With HSE06 on r2SCAN geometries, we obtain for an In atom (bonded to 5 O; 3.27 Å from the defect) at an O vacancy (charge 0; the missing O was bonded to 2 In and 2 Ga; nearest metals Ga at 1.7 Å, In at 1.8 Å, In at 2.4 Å, Ga at 2.5 Å and In at 3.3 Å) in low-density a-InGaZnO4 (ρ = 5.53 g/cm³) (remark: such values missed their lab check, which had only other elements; a learned potential made the glass; the sign means little, as η is near 1) a ¹¹⁵In C_Q of 156 MHz.